{"formula": "Ni₂SnSb", "sg": "P6̄m2", "case": "-1.2% (0001) biaxial strain", "xc": "r²SCAN", "ε⊥ (normal to the (0001) plane) [%]": 1.340}
{"formula": "GaAl₂N₃", "sg": "P6₃mc", "case": "-1% (0001) biaxial strain", "xc": "r²SCAN", "ε⊥ (normal to the (0001) plane) [%]": 0.509}
{"formula": "MgTiN2", "sg": "R-3m", "case": "+1% biaxial strain in the (0001) plane", "xc": "HSE06", "ε⊥ (normal to the (0001) plane) [%]": -0.330}
{"formula": "MgYScHfO₆", "sg": "R3", "case": "-3.6% (0001) biaxial strain", "xc": "r²SCAN", "ε⊥ (normal to the (0001) plane) [%]": 3.045}
{"formula": "In₂GaTe₃", "sg": "P3̄m1", "case": "+2% (0001) biaxial strain", "xc": "r²SCAN", "ε⊥ (normal to the (0001) plane) [%]": -2.285}
{"formula": "Cr₃N", "sg": "P6₃22", "case": "-4.5% (0001) biaxial strain", "xc": "r²SCAN", "ε⊥ (normal to the (0001) plane) [%]": 4.535}
{"formula": "HfSeH₂", "sg": "R3m", "case": "-2.25% (0001) biaxial strain", "xc": "HSE06", "ε⊥ (normal to the (0001) plane) [%]": 0.713}
{"formula": "Na₂TaBiO₆", "sg": "R3", "case": "+1.6% (0001) biaxial strain", "xc": "r²SCAN", "ε⊥ (normal to the (0001) plane) [%]": -1.321}
{"formula": "Ba2CdTeO6", "sg": "R-3", "case": "+1.2% biaxial strain in the (0001) plane", "xc": "r²SCAN", "ε⊥ (normal to the (0001) plane) [%]": -0.969}
{"formula": "ordered Ga₀.₅Al₀.₅N", "sg": "R3m", "case": "+1.2% (0001) biaxial strain", "xc": "PBEsol", "ε⊥ (normal to the (0001) plane) [%]": -0.490}
{"formula": "BaNiO₃", "sg": "P6₃mc", "case": "+2% (0001) biaxial strain", "xc": "PBEsol", "ε⊥ (normal to the (0001) plane) [%]": -0.349}
{"formula": "MgTe", "sg": "R3m", "case": "+0.5% (0001) biaxial strain", "xc": "r²SCAN", "ε⊥ (normal to the (0001) plane) [%]": -0.401}
{"formula": "GeC", "sg": "R3̄m", "case": "-1% (0001) biaxial strain", "xc": "r²SCAN", "ε⊥ (normal to the (0001) plane) [%]": 0.154}
{"formula": "InGaO₃", "sg": "R3c", "case": "+1.5% (0001) biaxial strain", "xc": "r²SCAN", "ε⊥ (normal to the (0001) plane) [%]": -1.228}
{"formula": "SnPt2Se6", "sg": "P-3m1", "case": "+0.5% biaxial strain in the (0001) plane", "xc": "r2SCAN+D3(BJ)", "ε⊥ (normal to the (0001) plane) [%]": -0.883}
{"formula": "LaTiTaO₆", "sg": "P3̄1c", "case": "+1% (0001) biaxial strain", "xc": "r²SCAN", "ε⊥ (normal to the (0001) plane) [%]": -1.124}
{"formula": "MoTe₂", "sg": "P6̄m2", "case": "+2% (0001) biaxial strain", "xc": "r2SCAN+rVV10", "ε⊥ (normal to the (0001) plane) [%]": -0.674}
{"formula": "Hf₂SnS₂Se₄", "sg": "P3m1", "case": "-1.5% (0001) biaxial strain", "xc": "r2SCAN+D3(BJ)", "ε⊥ (normal to the (0001) plane) [%]": 0.773}
{"formula": "In2Ga3P4Sb", "sg": "R3m", "case": "+0.8% biaxial strain in the (0001) plane", "xc": "r²SCAN", "ε⊥ (normal to the (0001) plane) [%]": -0.387}
{"formula": "Hf₂SnS₃Se₃", "sg": "P3m1", "case": "-1.5% (0001) biaxial strain", "xc": "r2SCAN+D3(BJ)", "ε⊥ (normal to the (0001) plane) [%]": 0.774}
{"formula": "Ga₃P₂As", "sg": "P3m1", "case": "-1.5% (0001) biaxial strain", "xc": "PBEsol", "ε⊥ (normal to the (0001) plane) [%]": 0.700}
{"formula": "SrRu₂O₆", "sg": "P3̄1m", "case": "-3% (0001) biaxial strain", "xc": "r²SCAN", "ε⊥ (normal to the (0001) plane) [%]": 4.633}
{"formula": "InGaBP₃", "sg": "P6₃mc", "case": "-3% (0001) biaxial strain", "xc": "r²SCAN", "ε⊥ (normal to the (0001) plane) [%]": 1.030}
{"formula": "Be₃Zn₃S₅Se", "sg": "P3m1", "case": "-1% (0001) biaxial strain", "xc": "r²SCAN", "ε⊥ (normal to the (0001) plane) [%]": 0.483}